Simulation summary

formula & symmetry & case & theory & remark & result \\
\hline
a-SiO$_{2}$ surface at a coverage of 4.1 OH/nm² & - & band of the bend of OH bonded to Si (mixed with the Si-O stretch of OH bonded to Si; the lower in wavenumber of 2 such; 2 modes per cell) at the reacting site after the step O-H* + (O)2Hf(C5H5)(NMe2)* → (O)3Hf(C5H5)* + HNMe2 (earlier: HfCp(NMe2)3 binds at O-H and loses NMe2 as HNMe2, then the grafted group loses NMe2 as HNMe2 to another O-H), 1.5 nm² per periodic cell & r2SCAN+rVV10 & such values missed their lab check in r2SCAN+rVV10; one small patch, and a learned potential made the glass; the product may have lower forms & intensity-weighted average harmonic wavenumber 880 1/cm \\
AlSc & Pm-3m, cubic & vacancy-assisted indium migration, starting from an In_Sc–V_Sc pair, whose minimum-energy arrangement puts In on the Al sublattice & PBEsol on r2SCAN geometries & the same calculation in r2SCAN missed its lab check; the whole cell distorts, so it may depend on the cell's size; an upper bound & extrinsic diffusion activation energy (fixed vacancy concentration) 1.42 eV \\
bare monoclinic HfO2(-111) & - & gain peak (mostly the antisymmetric C-H stretch of CH3 bonded to N) in the infrared difference spectrum (after less before, reacting groups only, field normal to the surface, 20 cm-1 line width) of the step SiMe2(NMe2)2 → SiMe2(NMe2)* + NMe2*, 1.3 nm² cell & r2SCAN+rVV10 & not checked against measurements; the product may have lower forms & ΔI$_{IR}$ gained per cell (equal-height single line) 16 km/mol \\
Pt_5/TiO$_{2}$(110) (rutile, clean surface) & - & best structure from the search, no reaction with the substrate & rev-vdW-DF2 & the same calculation in r2SCAN+rVV10 missed its lab check; the program warned about an electronic state; depends on the slab's thickness & E$_{bind}$ per atom, free-atom reference (positive = stable) 4.14 eV \\
H$_{3}$PO$_{4}$-aided breaking of the Si-H bond of SiF$_{3}$-H by H2O under aqueous conditions & - & 3 extra explicit H2O, [etchant] = 1 M, associative pathway & r2SCAN-D4/SMD//B3LYP-D4 & this method missed its lab check & reactant-complex free energy at 25 °C, referenced to the free reactants 27.3 kJ mol⁻¹; relative Gibbs energy of TS1 (Si-O bond forming and H transfer, 25 °C, separated reactants taken as zero) 55.3 kJ mol⁻¹; Gibbs free energy of the intermediate (adduct) relative to the separated reactants at 25 °C 2.7 kJ mol⁻¹; Gibbs free energy of TS2 (Si–H bond cleavage with H transfer) relative to the separated reactants at 25 °C 51.0 kJ mol⁻¹; ΔG of the product complex vs. separated reactants (25 °C) -73.7 kJ mol⁻¹ \\
Pca2₁ HfO$_{2}$ with 6.25% Tb on cation sites, compensated by vacancies on 1.56% of O sites & - & fully relaxed (zero stress), one Hf$_{30}$Tb$_{2}$O$_{63}$ SQS realization, single ferroelectric domain, Voigt axes 1 ∥ long lattice vector and 3 ∥ P counted from fluorite & DFT-LDA & not checked against measurements & C44 90 GPa; C55 88 GPa; C66 127 GPa \\
Ta (tantalum metal) & Im-3m, cubic & B trapped at a vacancy, vacancies in thermal equilibrium, B$_{2}$H$_{6}$ and H$_{2}$ partial pressures of 1 bar each, neglecting compound formation & r2SCAN meta-GGA & not checked against measurements & common logarithm of the equilibrium B-to-host atom ratio in solid solution at 100 °C -16.4; common logarithm of the equilibrium B-to-host atom ratio in solid solution at 400 °C -5.9 \\
monoclinic ZrO2 & P21/c & Mo on Zr's site, charge 0, spin 1, about C1 symmetry, nucleus: O with 1 Mo at 2.12 Å and 3 Zr at 2.16 to 2.26 Å, 2.12 Å from the atom with the most spin & HSE06 hybrid DFT & - & principal component of A(¹⁷O) with the smallest absolute value 0.27 MHz; principal component of A(¹⁷O) with the second-largest magnitude 4.41 MHz; principal component of A(¹⁷O) with the largest absolute value -5.21 MHz; core-polarization contribution to the ¹⁷O isotropic hyperfine coupling constant 1.19 MHz \\
bare Si(111), with adatoms and rest atoms (2×2) & - & surface Si atom (bonded to 3 Si, and to O of the adsorbate; 1.1 Å below the adsorbate-free surface's top heavy atom) beside reacted MoO2Cl2 (split into ClMoO2 (on Si) and Cl (on Si)), adsorbed at an areal density of 0.65/nm² & r2SCAN on r2SCAN+rVV10 geometries & the real surface's full reconstruction is left out; other products may be lower & ground-state Bader charge of Si 0.82 e \\
amorphous InGaZnO$_{4}$ with an amorphous HfO$_{2}$ overlayer & - & O atom (bonded to 1 Ga at 1.85 Å and 2 In at 2.12 to 2.20 Å; 4.6 Å from the defect's centre; 4.6 Å into the amorphous InGaZnO4 from the interface) at an O vacancy (charge 0; 0.9 Å into the amorphous InGaZnO4 from the interface) in a stack & HSE06 hybrid DFT & one small model of the interface & ground-state intrinsic atomic orbital (IAO) charge on the oxygen atom -0.85 e \\
elementary step BH$_{2}$OC(CH$_{3}$)(CHC(CH$_{3}$)(O))(ads) → acac(ads) + BH$_{2}$(ads) on the Ni(111) surface & - & acac: acetylacetonate & harmonic transition-state theory on rev-vdW-DF2 & this method missed its lab check on barriers; a lower, chelated state may have been missed & log₁₀ of the forward rate constant k$_{f}$ (s⁻¹) at 200 °C 4.7; log₁₀ of the forward rate constant k$_{f}$ (s⁻¹) at 300 °C 6.2; log₁₀ of the forward rate constant k$_{f}$ (s⁻¹) at 400 °C 7.3 \\
amorphous In-Ga oxide (In:Ga = 3:1) & - & O atom (bonded to 2 In and 1 Ga; 3.16 Å from the defect) at interstitial H (charge -1; as H on metal; nearest metals In at 1.8 Å, In at 2.1 Å, In at 2.3 Å, In at 2.8 Å and In at 3.5 Å) & LAK on r2SCAN geometries & such values missed their lab check; a learned potential made the glass; usually not the lowest form at this charge & ¹⁷O NMR quadrupolar coupling parameter C_Q 5.42 MHz \\